First-principles data

[r2SCAN+SOC] rhombohedral PdZnBi2O6 (R3) (remark: The undoped crystal's own electrons and holes change the coefficient by 10 μV/K or more up to 10¹⁸ per cm³ at 600 K and up to 10¹⁹ at 900 K, and the second set's often at heavier doping and lower temperature too. Those values, of which some even have their sign reversed, hang on the gap, and on giving electrons and holes the same relaxation time. r2SCAN usually makes a gap too narrow. HSE06 gives these bands a gap of 1.74 eV): intrinsic a-axis conductivity per unit relaxation time (σa/τ) at T = 600 K = 0.0028 ×10¹⁸ per Ω m s, intrinsic a-axis conductivity per unit relaxation time (σa/τ) at T = 900 K = 0.090 ×10¹⁸ per Ω m s, undoped electrical conductivity over relaxation time along the c axis at 600 K = 0.0029 ×10¹⁸ per Ω m s, undoped electrical conductivity over relaxation time along the c axis at 900 K = 0.092 ×10¹⁸ per Ω m s
[HSE06+SOC] Ba2Ca2Sb2S (I4/mmm): intrinsic a-axis conductivity per unit relaxation time (σa/τ) at T = 600 K = 0.0010 ×10¹⁸ per Ω m s, intrinsic a-axis conductivity per unit relaxation time (σa/τ) at T = 900 K = 0.032 ×10¹⁸ per Ω m s, undoped electrical conductivity over relaxation time along the c axis at 600 K = 0.00019 ×10¹⁸ per Ω m s, undoped electrical conductivity over relaxation time along the c axis at 900 K = 0.0063 ×10¹⁸ per Ω m s
[HSE06+SOC] AgAuTe4 (P2/c): intrinsic σ/τ along the most conductive axis at room temperature = 0.60 ×10¹⁸ per Ω m s, intrinsic σ/τ along the most conductive axis at 600 K = 2.7 ×10¹⁸ per Ω m s, intrinsic σ/τ along the most conductive axis at 900 K = 7.0 ×10¹⁸ per Ω m s, second-highest principal conductivity over scattering time at room temperature without doping = 0.51 ×10¹⁸ per Ω m s, second-highest principal conductivity over scattering time at 600 K without doping = 2.5 ×10¹⁸ per Ω m s, second-highest principal conductivity over scattering time at 900 K without doping = 5.9 ×10¹⁸ per Ω m s
[HSE06+SOC] tetragonal Pt4SeS3 (P-4m2): intrinsic a-axis conductivity per unit relaxation time (σa/τ) at T = 900 K = 0.0017 ×10¹⁸ per Ω m s, undoped electrical conductivity over relaxation time along the c axis at 900 K = 0.0016 ×10¹⁸ per Ω m s
[HSE06+SOC] hexagonal Ba3IrC3N3 (P6_3/m): intrinsic a-axis conductivity per unit relaxation time (σa/τ) at T = 600 K = 0.00015 ×10¹⁸ per Ω m s, intrinsic a-axis conductivity per unit relaxation time (σa/τ) at T = 900 K = 0.010 ×10¹⁸ per Ω m s, undoped electrical conductivity over relaxation time along the c axis at 600 K = 0.00012 ×10¹⁸ per Ω m s, undoped electrical conductivity over relaxation time along the c axis at 900 K = 0.0082 ×10¹⁸ per Ω m s
[HSE06+SOC] orthorhombic MgCaSrP2 (Cmc2_1): ratio of electrical conductivity to relaxation time at 900 K without doping = 8.9e-05 ×10¹⁸ per Ω m s
[r2SCAN+SOC] Ag2HgSnSe4 (Pmn21) (remark: The undoped crystal's own electrons and holes change the coefficient by 10 μV/K or more up to 10¹⁹ per cm³ at 300 K, up to 10²⁰ at 600 K and up to 10²⁰ at 900 K, and the second set's often at heavier doping and lower temperature too. Those values, of which some even have their sign reversed, hang on the gap, and on giving electrons and holes the same relaxation time. r2SCAN usually makes a gap too narrow. HSE06 gives these bands a gap of 0.41 eV): undoped electrical conductivity over relaxation time along the c axis at room temperature = 0.50 ×10¹⁸ per Ω m s, undoped electrical conductivity over relaxation time along the c axis at 600 K = 1.5 ×10¹⁸ per Ω m s, undoped electrical conductivity over relaxation time along the c axis at 900 K = 2.7 ×10¹⁸ per Ω m s
[HSE06+SOC] tetragonal CdCuAgSiTe4 (I-4): ratio of electrical conductivity to relaxation time at 600 K without doping = 0.00028 ×10¹⁸ per Ω m s, ratio of electrical conductivity to relaxation time at 900 K without doping = 0.013 ×10¹⁸ per Ω m s